Simulation summary

PBEsol ΔSCF on r²SCAN+rVV10 geometries run on clean m-HfO2(-111), N atom (bonded to 2 N, and to Hf of the surface) of intact adsorbed benzotriazole, coverage 0.76 per nm² (remark: its lab check passed, but had no case like this; at best metastable, as a reacted form is lower; less sure, as electrons probably drifted into a level that the hole pulls down) finished: BE(N 1s) relative to E_vac of the surface prior to adsorption (single-line experimental calibration) = 407.08 eV
r²SCAN ΔSCF on r²SCAN+rVV10 geometries run on Si3N4(0001) (β phase, NH2: 6.0 nm⁻², NH: 6.0 nm⁻²), N atom (in C2H10N3Si; bonded to H, N and Si) of the adsorbed product of the step N-SiH(NMe2)2* + N2H4 → N-SiH(NMe2)(NHNH2)* + HNMe2 (earlier: SiH(NMe2)3 binds at N-H and loses NMe2 as HNMe2), coverage 0.67 per nm² (remark: its lab check passed, but had no case like this; the product may have lower forms) finished: BE(N 1s) relative to E_vac of the surface prior to adsorption (single-line experimental calibration) = 403.21 eV, N 1s CLS relative to the substrate component = 2.79 eV, N 1s initial-state shift vs. the substrate line = 1.78 eV, N 1s core-level shift from the substrate line (final-state part only) = 1.01 eV